formula & space group & case & functional & remark & result \\
\hline
AlPtTi & P6$_{3}$/mmc, No. 194 & +2.4% uniaxial strain along [11-20] & r2SCAN+SOC & - & DOS within ~0.2 eV of E$_{F}$ 0.612 states/eV per atom \\
ZrCu2Ga2 & I4/mmm & - & r²SCAN & - & DOS within ~0.2 eV of E$_{F}$ 0.387 states/eV per atom \\
Cd$_{4}$K$_{2}$RbCsAs$_{4}$ & C2/m, No. 12 & -1.2% uniaxial strain along [001] & MACE-MPA-0 (machine-learned potential) & without LO-TO splitting & highest-frequency Γ mode without LO–TO splitting 195 cm⁻¹ \\
TiSSe & P3m1, No. 156 & - & rSCAN & - & DOS within ~0.2 eV of E$_{F}$ 0.203 states/eV per atom \\